r2SCAN gives Ba2TiMoO6 (No. 225) a photon-energy span of the optically clear window above the lowest-lying plasmon mode of 0.02 eV, a chroma of 21, a lightness L* of 30, an a* value of 11, a CIELAB yellow-blue coordinate b* of -17 and a lowest principal plasma energy of 0.74 eV. HSE06 predicts that Eu2BN2Br (No. 166) (remark: without scattering by spins) has a κ_ph(300 K) along a from HSE06 Boltzmann transport calculations of 5.68 W/(m·K), a lattice thermal conductivity along the b axis at 300 K from the Boltzmann transport equation with HSE06 of 5.68 W/(m·K), a phonon thermal conductivity along c at 300 K from Boltzmann transport calculations with the HSE06 hybrid functional of 2.81 W/(m·K), a mean phonon thermal conductivity κ_ph at 300 K for isotopically pure material (Boltzmann transport, HSE06) of 4.77 W/(m·K) and a highest principal lattice thermal conductivity at 300 K from the Peierls–Boltzmann equation with the HSE06 hybrid functional of 5.68 W/(m·K). r2SCAN+rVV10 gives Zn4As8O7 (P3) a computed band gap E_g of 1.42 eV. r2SCAN+rVV10 predicts that Pd3P4S2 (Pbca) has a theoretical density of 5.31 g/cm³, a decomposition energy ΔE_d (compound minus competing phases) of 9 meV atom⁻¹ and an E_coh of 4.23 eV/atom. r2SCAN predicts that BeSi2S (R3m) has a theoretical density of 2.27 g/cm³, a decomposition energy ΔE_d (compound minus competing phases) of 269 meV atom⁻¹ and an E_coh of 4.36 eV/atom. r2SCAN+rVV10 predicts that the (100) face of Ag2HgSiTe2Se2 (No. 5) has a valence band maximum below the vacuum level of 4.99 eV. r2SCAN, of the electrons alone, at long wavelengths predicts that Li2Lu2CO2 (R-3m) has an optical birefringence of 1.081 and a RI of 2.912. r2SCAN predicts that the (01-15) face of TmGeO (No. 166) has an E_surf of 1.03 J/m². r2SCAN+rVV10 predicts that K4CuIn5Se10 (No. 5) has a net spin moment of 0.00 Bohr magnetons per atom. PBEsol, with HSE06's band energies gives LiTaCoGa (No. 216) (carriers: electrons) a mobility of electrons along the most favourable axis, calculated with full matrix elements of 22 cm2/V·s, a weighted electron mobility μ(m*_DOS/m_e)^(3/2) of 220 cm2/V·s, an electron momentum scattering time of 29 fs, a magnitude of the Seebeck coefficient at an electron concentration of 10¹⁸ cm⁻³ in that model of 640 μV/K, an acoustic-phonon resistivity share ρ_ac/ρ for electrons (nearest 5%) of 10 % and an electron density-of-states effective mass (HSE06) of 4.59 m_e. Boltzmann equation in r2SCAN, with Sb's mass set to 45 gives ScSbO4 (Pnc2) (temperature: 300, mass of: Sb, mass: 45.0) an off-diagonal share of the phonon thermal conductivity at 300 K from r2SCAN Boltzmann transport with one atomic species assigned a different mass of 2.19 %, a four-phonon contribution to the total scattering rate of heat-carrying phonons at 300 K with one element's mass modified (BTE, r2SCAN) of 2.5 %, a mean free path above which phonons carry half of the heat at 300 K (Boltzmann transport equation, r²SCAN, altered mass for one element) of 55.4 nm, a lattice thermal conductivity along the a axis at 300 K from the Boltzmann transport equation in r2SCAN with the atomic mass of one element changed of 18.70 W/(m·K), a b-axis lattice thermal conductivity at 300 K (BTE, r2SCAN) with the atomic mass of one element changed of 19.50 W/(m·K) and a c-axis lattice thermal conductivity at 300 K from the Boltzmann transport equation in r2SCAN with the atomic mass of one element altered of 19.33 W/(m·K). HSE06 gives YTiRuO6 (P1) a computed band gap E_g of 2.42 eV. r2SCAN predicts that PdPtS2 (No. 53) (temperature: 300) has a c-axis κ_lat at 300 K from first-principles Boltzmann transport (r²SCAN) of 43.05 W/(m·K). r2SCAN predicts that the (2-1-16) face of BaMgNi2O6 (No. 148) (spin-paired calculation) has an E_surf of 1.01 J/m². r2SCAN predicts that the (20-23) face of ZnMoN2 (No. 186) (remark: may be polar) has an E_surf of 2.15 J/m². r2SCAN gives La4Ge3 (I-43d) a formation enthalpy of -0.98 eV/atom. r2SCAN gives the (11-22) surface of AuBe2 (P63/mmc) an E_surf of 1.57 J/m². r2SCAN gives TiVRe2 (No. 225) an atomic volume of 14.3 Å³ per atom. r2SCAN gives Fe4CoGa2 (No. 166) a compression modulus of 147 GPa. r2SCAN gives the (20-1) face of WO3 (No. 14) (remark: perhaps lowered by a distortion) an E_surf of 0.50 J/m². r2SCAN predicts that the (011) face of LaSeS (No. 14) has an E_surf of 0.59 J/m². r2SCAN predicts that NaTl6In7S14 (No. 148) (temperature: 300) has a lattice thermal conductivity along the most conductive direction at 300 K (BTE, r2SCAN) of 0.95 W/(m·K), a κ_L (avg., isotopically pure, 300 K, r2SCAN-BTE) of 0.86 W/(m·K), a 4ph scattering rate Γ_4ph normalised by the total rate for heat-carrying modes at 300 K (BTE with r2SCAN force constants) of 19.3 %, a r2SCAN BTE mean free path Λ_50 at 50% thermal conductivity accumulation at 300 K of 5.4 nm, a lattice thermal conductivity along the a axis at 300 K from the Boltzmann transport equation with r2SCAN of 0.95 W/(m·K) and a r2SCAN lattice thermal conductivity κ_L in the b direction at 300 K from the phonon Boltzmann equation of 0.95 W/(m·K). r2SCAN predicts that Fe3Ni (No. 65) has a net spin moment of 2.21 Bohr magnetons per atom. r2SCAN+rVV10 predicts that KPtBi (No. 187) has a computed band gap E_g of 0.00 eV. r2SCAN+D4 predicts that HgV2O6 (No. 12) has a net spin moment of 0.00 Bohr magnetons per atom. r2SCAN predicts that the (130) face of Sc3SiSe2 (No. 71) has an E_surf of 0.69 J/m². r2SCAN predicts that SrNb3O8 (Amm2) has a photon-energy span of the optically clear window above the lowest-lying plasmon mode of 1.78 eV, a width of the energy window where the principal components of Re ε differ in sign of 0.70 eV, a chroma of 16, a lightness L* of 31, an a* value of 1 and a CIELAB yellow-blue coordinate b* of -16. AMSET (on r2SCAN's bands) gives BaZn2Se3 (No. 31) (wavelength: 355, thickness: 2000, diameter: 80, bias: 5, gap: HSE06, bands: semilocal, shift: 0.9) (remark: with an input set by hand) an electron drift mobility in the photodiode of 82.6 cm2/V·s and a hole mobility in the photodiode of 5.7 cm2/V·s. r2SCAN predicts that the (2-1-13) face of BaSr3In5Ga3Ge15 (No. 146) (remark: perhaps lowered by a distortion) has an E_surf of 0.71 J/m². r2SCAN+rVV10 predicts that ordered In0.8Ga0.2N (No. 36) has a theoretical density of 6.85 g/cm³, a decomposition energy ΔE_d (compound minus competing phases) of 15 meV atom⁻¹ and an E_coh of 3.99 eV/atom. r2SCAN+rVV10 with independent particles and HSE06's gap, where absorption reaches 1 per μm gives K2NiTe2 (Immm) (remark: by direct transitions alone, 1.44 eV above the indirect gap) a photon energy at which the absorption coefficient reaches 1 μm⁻¹ of 2.72 eV. HSE06+D3 gives NaBiTeSe (R3m) a net spin moment of 0.00 Bohr magnetons per atom.